pristine W(110), isopropoxodimethylaluminium adsorbed on a full inhibitor layer of (dimethylamino)trimethylsilane (bound by SiMe3(NMe2) → SiC5H14N* + ½ H2; 2.0 per nm²), less one molecule per cell,, 1.48 nm² cell
functional: transition-state theory on rev-vdW-DF2//r2SCAN+rVV10
remark: not checked against measurements; with estimated vibrations
Arrhenius activation energy E_a,des for desorption of the intact molecule, T = 250 °C: 2.55 eV
log10 of the molecular desorption rate constant in s⁻¹ at 150 °C: -10.5
log10 of the molecular desorption rate constant in s⁻¹ at 250 °C: -4.7
log10 of the molecular desorption rate constant in s⁻¹ at 350 °C: -0.7